Computed values

According to rVV10, AlBNP (P-6m2) (remark: doubtful: it relaxed to a cell whose proportions differ from the given one's by over 8%; without LO-TO splitting) has a highest phonon wavenumber at q = 0 (without LO–TO splitting) of 1003 cm^-1.